Computed values

Crystal; Symmetry; Method; D(E) averaged from about 0.4 eV below to about 0.4 eV above EF [states/eV per atom]
TaPdTe5; Cmcm; HSE06+D3(BJ); 0.241
ZnRh₂Nb; I4/mmm, #139; HSE06 hybrid DFT; 0.279